Calculations on the reaction O-SiH2(SiH3)* + NH3 → O-SiH2(NH2)* + SiH4 (co-reactant's ligand exchange; following O-H* + Si3H8 → O-SiH2(SiH3)* + SiH4; the grafted Si is bonded to one O of the surface) on low-cristobalite SiO$_2$(101) carrying 4.9 single (Q³) SiOH groups per 100 Å² (calculated in a cell of 1.63 square nanometers) with r2SCAN+rVV10 yield a length of the new Si-N bond in the product of 1.69 Å.